{"compound": "trigonal HfSSe", "space_group": "P-3m1", "method": "rVV10", "formation enthalpy [eV per atom]": -1.5}
{"compound": "ZnS", "space_group": "R3m", "method": "r²SCAN", "theoretical density [g cm⁻³]": 4.133, "average nearest-neighbor distance [angstrom]": 2.334, "lattice constant a [angstrom]": 3.808, "cell length c [angstrom]": 37.40, "mean S-site bond distance (CN = 4) [angstrom]": 2.334, "lab value": "a = 3.82, c = 37.44 Å (12R, hexagonal axes); ZnS (phase not stated): density 4.087 g/cm³ (298 K)"}
{"compound": "tetragonal potassium sodium bismuth oxide (KNa2BiO4)", "space_group": "I-42m", "method": "PBEsol+D3(BJ)", "mean atomic volume [Å³ per atom]": 16}
{"compound": "trigonal rubidium thallium sulfide (RbTlS)", "space_group": "P3m1", "method": "r²SCAN", "lattice constant a [angstrom]": 4.336, "cell length c [angstrom]": 6.359, "theoretical density [g cm⁻³]": 5.162, "average nearest-neighbor distance [angstrom]": 2.986}
{"compound": "trigonal Ga2PAs", "space_group": "P3m1", "system": "[11-20]–[1-100] shear strain: +1.12%", "method": "r²SCAN", "strain energy E_s [meV per atom]": 0.446, "shear stress [GPa]": 0.594}
{"compound": "tetragonal Mg2Zn2SeTe3", "space_group": "P-4m2", "method": "GGA-PBEsol", "lowest optical phonon frequency at Γ (imaginary shown as negative) [1/cm]": 37.03}
{"compound": "tetragonal hafnium zirconium lead oxide (HfZr2PbO8)", "space_group": "I-42m", "method": "GGA-PBEsol", "remark": "doubtful: two programs disagree under PBEsol", "orientationally averaged effective hole mass (harmonic average) [m_0]": 1.843}
{"compound": "rhombohedral In2PSb", "space_group": "R3m", "system": "P = 1.5 GPa", "method": "v2-sregTM", "density of states within about 0.2 eV of the Fermi energy [states/eV per atom]": 0.034}
{"compound": "cubic ZnCu7 intermetallic", "space_group": "Fm-3m", "method": "PBEsol+SOC", "density of states within about 0.2 eV of the Fermi energy [states/eV per atom]": 0.312}
{"compound": "rhombohedral Nb2V3Al intermetallic", "space_group": "R-3m", "method": "PET-OMAD-S (machine-learned potential)", "formation enthalpy [eV per atom]": -0.1}
{"compound": "trigonal zinc cadmium selenide (ZnCd5Se6)", "space_group": "P31m", "method": "optB86b-vdW", "remark": "doubtful: it includes the strain energy of another functional's geometry", "enthalpy of mixing ΔH_mix from the P63mc end members CdSe and ZnSe [meV per atom]": 2.922}
{"compound": "orthorhombic AgCNTe", "space_group": "Pnnm", "method": "r²SCAN", "orientationally averaged effective hole mass (harmonic average) [m_0]": 0.477}
{"compound": "orthorhombic B2PAs", "space_group": "Pmc21", "system": "+1.2% (001) biaxial strain", "method": "PET-OMat-S (machine-learned potential)", "lowest optical phonon frequency at Γ (imaginary shown as negative) [1/cm]": 137.8}
{"compound": "orthorhombic VIn3O4Cl4", "space_group": "Fmm2", "method": "HSE06+D3(BJ)", "formation enthalpy [eV per atom]": -1.7}
{"compound": "tetragonal CuPS3", "space_group": "P42/mnm", "system": "+3.6% [001] uniaxial strain", "method": "r2SCAN+D4", "ε_s": 9}
{"compound": "rhombohedral Lu2Ir3Ga intermetallic", "space_group": "R-3m", "method": "optB88-vdW", "density of states within about 0.2 eV of the Fermi energy [states/eV per atom]": 0.544}